First-principles data

When Fe4Co3 [I4/mmm] (at 16 GPa) is calculated with PBEsol, the lattice constant a is 2.738 Å, the lattice constant c is 19.23 Å, the density is 9.217 g/cm³, the mean distance to the nearest neighbour is 2.372 Å, the shortest distance from Co to its first shell of neighbours is 2.370 Å and the longest distance from Co to its first shell of neighbours is 2.377 Å.
When Ba2TlNbO6 [R-3, #148] is calculated with HSE06, the lattice constant a is 5.945 Å, the lattice constant c is 14.49 Å, the density is 7.502 g/cm³, the mean distance to the nearest neighbour is 2.164 Å, the shortest distance from Nb to its first shell of neighbours is 1.979 Å and the longest distance from Nb to its first shell of neighbours is 1.979 Å.
When FeCoNi2B4 [Pm, #6] is calculated with r2SCAN, the lattice constant a is 3.891 Å, the lattice constant b is 2.985 Å, the lattice constant c is 5.333 Å, the density is 7.384 g/cm³, the mean distance to the nearest neighbour is 1.943 Å and the β of the conventional cell is 90.94 °.
We ran r2SCAN+D3(BJ) on AlAsSe [P21/m] and found that its lattice constant a is 6.360 Å, its lattice constant b is 3.713 Å, its lattice constant c is 7.068 Å, its density is 3.795 g/cm³, its mean distance to the nearest neighbour is 2.424 Å and its β of the conventional cell is 108.5 °.
In experiments on unstrained ZrCr2 (phase not stated), the density is 6.8 g/cm³. In experiments on unstrained ZrCr2 (C15, Fd-3m), a = 7.207 Å. We ran r2SCAN on cubic Laves phase ZrCr2 (biaxial ε∥ = +3%, (111) plane) and found that its lattice constant a is 7.156 Å, its density is 7.098 g/cm³, its mean distance to the nearest neighbour is 2.609 Å, its shortest distance from Zr to its first shell of neighbours is 2.874 Å, its longest distance from Zr to its first shell of neighbours is 3.134 Å and its strain normal to the (111) plane is -3.477 %.
We ran r2SCAN on ZnCuAl4O8 [F-43m] (at 8 GPa) and found that its lattice constant a is 7.984 Å, its density is 4.762 g/cm³, its mean distance to the nearest neighbour is 1.894 Å, its shortest distance from Cu to its first shell of neighbours is 1.924 Å, its longest distance from Cu to its first shell of neighbours is 1.924 Å and its change in volume is -3.452 %.
When Ru2CoNiAl4 [P4/mmm] is calculated with r2SCAN, the lattice constant a is 4.164 Å, the lattice constant c is 5.753 Å, the density is 7.119 g/cm³ and the mean distance to the nearest neighbour is 2.526 Å.
When WNb6 [I4/mmm, #139] is calculated with r2SCAN, the lattice constant a is 3.271 Å, the lattice constant c is 23.06 Å, the density is 9.981 g/cm³ and the mean distance to the nearest neighbour is 2.828 Å.
When Nb3MoCu2Al6 [P3m1, #156] is calculated with r2SCAN, the lattice constant a is 5.100 Å, the lattice constant c is 7.868 Å, the density is 6.218 g/cm³, the mean distance to the nearest neighbour is 2.591 Å, the shortest distance from Mo to its first shell of neighbours is 2.818 Å and the longest distance from Mo to its first shell of neighbours is 3.131 Å.
When AgRu [P4/mmm] is calculated with PBEsol, the lattice constant a is 2.618 Å, the lattice constant c is 4.359 Å, the density is 11.61 g/cm³, the mean distance to the nearest neighbour is 2.618 Å and the shortest distance from Ru to another atom is 2.618 Å.
We ran r2SCAN on RuCoSi4 [R-3m, #166] (at p = 5 GPa) and found that its lattice constant a is 3.742 Å, its lattice constant c is 39.53 Å, its density is 5.659 g/cm³, its mean distance to the nearest neighbour is 2.312 Å, its shortest distance from Si to its first shell of neighbours is 2.226 Å and its longest distance from Si to its first shell of neighbours is 2.652 Å.
When Mn23C6 (Cr23C6 type, Fm-3m) at ambient pressure is measured, a = 10.61 Å (X-ray diffraction). When Mn23C6 (Fm-3m) at ambient pressure is measured, the density is 7.53 g/cm³ (X-ray density). When Mn23C6 [Fm-3m, #225] (at p = 3 GPa) is calculated with PBEsol (remark: doubtful), the lattice constant a is 10.21 Å, the density is 8.345 g/cm³, the mean distance to the nearest neighbour is 2.062 Å, the shortest distance from C to its first shell of neighbours is 2.020 Å, the longest distance from C to its first shell of neighbours is 2.039 Å and the change in volume is -1.061 %.